ReBaO3N (P41); HSE06; formation energy per atom: -1.82 eV/atom
ZrLaO2N (Pnma); PBE; mass per unit volume: 6.44 g/cc; E_coh per atom: 7.13 eV/atom
KScF4 (P2/c); r²SCAN; magnetic moment: 0.00 μ_B/atom
Fe2CsF7 (Cmcm); r2SCAN+U; calculated smallest direct gap: 3.22 eV
PdOsTi2 (P4/mmm); PBE; mass per unit volume: 10.56 g/cc; E_coh per atom: 6.25 eV/atom; DOS(E_F): 1.10 per eV per atom
Cs2SnO6H6 (R-3); r2SCAN+rVV10; formation energy per atom: -1.47 eV/atom
K3NaPt2As4 (P-1); r2SCAN+rVV10; formation energy per atom: -0.57 eV/atom
MnNi2F6 (P42/mnm); a study of an altermagnet's splitting in HSE06 (with PBE+U's k-mesh correction); HSE06-calculated average altermagnetic (AM) splitting of opposite-spin bands: 0.052 eV